Calculated properties

r²SCAN+U fit to orders run on double perovskite Ca2CoO6Te, transition: Néel finished: mean-field Néel temperature T_N from energy mapping = 19 K, Curie–Weiss temperature Θ_CW from exchange parameters fitted to magnetic orderings = -36 K, spin-wave bandwidth from exchange constants fitted to magnetic orderings = 5 meV, magnon velocity v_m by energy-mapping analysis = 3.0 km/s
r²SCAN+U fit to orders run on Ba2NiO6W in Fm-3m, transition: Néel finished: mean-field Néel temperature T_N from energy mapping = 44 K, Curie–Weiss temperature Θ_CW from exchange parameters fitted to magnetic orderings = -46 K, spin-wave bandwidth from exchange constants fitted to magnetic orderings = 12 meV